PET-OMat-S (machine-learned potential) gives ErKS2 (space group P63/mmc) a bulk modulus B0 of 43 GPa.

DFT (LDA) predicts that Cs2PtF6 (space group Fm-3m) has an effective mass of electrons of 2.00 m_e.

MACE-MPA-0 (machine-learned potential) predicts that CuNb2 (space group P63/mmc) has a volume per atom of 16.3 Å3/atom.

DFT-r2SCAN predicts that NbTiSc2Ge2 (space group P-4m2) (+1.5% biaxial strain parallel to (001)) has a volume per atom of 19.2 Å3/atom.

SCAN predicts that VBi2AsO8 (space group I-4) has a hole effective mass mh* harmonically averaged over directions of 1.136 m_e and a median optical transition energy of 6.343 eV.

DFT-HSE06 gives Na5H4F (space group R-3m) (-0.5% biaxial strain in the (0001) plane) a lattice parameter a of 3.354 Å, a c lattice constant of 41.39 Å, a mass density of 1.705 g/cc, a mean nearest-neighbor separation of 2.374 Å, a min. H–1NN distance of 2.384 Å and a maximum distance from H to its first-shell neighbors of 2.386 Å.

r²SCAN+rVV10 predicts that Sn3HfS6Se2 (space group P3m1) (remark: doubtful: it includes the strain energy of another functional's geometry) has a formation energy per atom of -0.87 eV atom⁻¹.

MS-PBEl predicts that HgPb3Se4 (space group P1) (remark: doubtful) has a hole effective mass mh* harmonically averaged over directions of 0.168 m_e.

DFT-HSE06 predicts that Cd3Mn9CN2 (space group P-3m1) (remark: doubtful: it includes the strain energy of another functional's geometry) has a formation energy per atom of -0.10 eV atom⁻¹.

rev-vdW-DF2 gives zinc tungstate (ZnWO4) (space group C2/c) a theoretical energy band gap of 3.16 eV.

DFT-PBEsol gives MgBaPH (space group P4/nmm) (remark: without LO-TO splitting) a highest phonon wavenumber at q = 0 (without LO–TO splitting) of 837 cm⁻¹.

PBEsol+DMFT predicts that MnOs3Al2 (space group Cmmm) (at 8 GPa) has a maximum long-time d-shell magnetic moment in the paramagnetic phase of 2.459 μB and a largest instantaneous d-shell magnetic moment of 2.851 μB.

PET-OMAD-S (machine-learned potential) predicts that Ta2Si6C7Ge (space group R3m) has a formation energy per atom of 0.03 eV atom⁻¹.

DFT-PBEsol predicts that AlVO3 (space group P63/mmc) has a net spin moment of 0.40 Bohr magnetons per atom.

vdW-DF-cx gives Al2Mg6Sr (space group P4/mmm) (-0.75% biaxial strain parallel to (001)) a theoretical energy band gap of 0.00 eV.

PET-OMat-S (machine-learned potential) gives Cr3HfC2N2 (space group C2/m) a lowest Γ-point phonon frequency excluding acoustic modes (imaginary reported as negative) of 119.2 cm⁻¹.

DFT-r2SCAN gives AuRu3Hf8 (space group P4/mmm) a formation energy per atom of -0.49 eV atom⁻¹.

DFT-r2SCAN gives GaAlIn2Zr4 (space group Cmmm) (+1% biaxial strain parallel to (001)) a DOS within ~0.4 eV of EF of 0.611 states/eV per atom, an energy relative to the unstrained structure of 2.733 meV per atom and an average in-plane normal stress (+ tensile, − compressive) of 2.110 GPa.

DFT-r2SCAN predicts that SnGeSeTe (space group R-3m) (R-3m ordering, 12% unlike pairs) has a formation energy per atom of -0.18 eV atom⁻¹.

DFT-HSE06 gives CdYbLi (space group P-6m2) (-4.5% [11-20] uniaxial strain) (remark: 4f levels left out) a theoretical energy band gap of 0.00 eV.

r²SCAN-L predicts that CrGeAl2 (space group I4/mmm) has a net spin moment of 0.00 Bohr magnetons per atom.

PBEsol+SOC predicts that Pu2C3-type yttrium sesquicarbide has a DOS within ~0.4 eV of EF of 0.359 states/eV per atom.

DFT-r2SCAN predicts that SiN2O7 (space group P63/m) has a DOS within ~0.4 eV of EF of 0.546 states/eV per atom.

PET-OMat-S (machine-learned potential) gives Sn2Cu3Pd4 (space group C2/m) a GH of 38.75 GPa, a Young's modulus E in the Hill approximation of 106.3 GPa, a νH of 0.372, a polycrystalline P-wave velocity of 4.313 km/s, an aggregate shear-wave velocity VS of 1.946 km/s and a ΘD (elastic) of 262.6 K.

SevenNet-0 (machine-learned potential) gives Y4Eu4Ba (space group I4/mmm) a volume per atom of 38.8 Å3/atom.

LDA (VWN) predicts that Mn2HfP2 (space group I4/mmm) has a DOS within ~0.2 eV of EF of 0.713 states/eV per atom.

DFT-r2SCAN predicts that Au2Ta (space group Immm) has a formation energy per atom of -0.05 eV atom⁻¹.

DFT-HSE06 predicts that Mg2Ge5ZnO8 (space group P4mm) (at p = 1.5 GPa) has a theoretical min. direct gap of 1.931 eV and a median optical transition energy of 6.815 eV.

DFT (LDA) gives Cd2HgTe3 (space group I4/mmm) a DOS within ~0.2 eV of EF of 0.515 states/eV per atom.

r²SCAN+D3(BJ) gives antimony selenobromide (SbSeBr) (space group P3m1) (P3m1 ordering, 12% unlike pairs) a DOS within ~0.4 eV of EF of 0.385 states/eV per atom and a total energy with respect to the P63mc-ordered phase of 171.3 meV per atom.

DFT-HSE06 gives AuNiNb6 (space group Pm-3) a theoretical energy band gap of 0.00 eV.

DFT-PBEsol predicts that Co4Fe3Si (space group I4/mmm) has a volume per atom of 10.8 Å3/atom.